{"formula": "Zn4SeS3", "sg": "P-43m", "case": "Ta_Zn center, ordered phase of the alloy", "xc": "DFT-r2SCAN", "distance from the Ta atom to its nearest neighbour, S (charge +1) [Å]": 2.43, "displacement of the Ta atom from the lattice site (charge +1) [Å]": 0.02, "distance from the Ta atom to its nearest neighbour, S (charge 0) [Å]": 2.36, "displacement of the Ta atom from the lattice site (charge 0) [Å]": 0.38, "distance from the Ta atom to its nearest neighbour, S (charge -1) [Å]": 2.46, "displacement of the Ta atom from the lattice site (charge -1) [Å]": 0.36}
{"formula": "Ge4SeS3", "sg": "P-1", "case": "Ta_i center, ordered phase of the alloy", "xc": "DD-RSH-CAM", "remark": "this charge state isn't settled", "distance from the Ta atom to its nearest neighbour, S (charge +5) [Å]": 2.36, "distance from the Ta atom to its nearest neighbour, S (charge +4) [Å]": 2.38, "distance from the Ta atom to its nearest neighbour, S (charge +3) [Å]": 2.47, "distance from the Ta atom to its nearest neighbour, S (charge +2) [Å]": 2.44, "distance from the Ta atom to its nearest neighbour, S (charge 0) [Å]": 2.46, "distance from the Ta atom to its nearest neighbour, S (charge -1) [Å]": 2.50}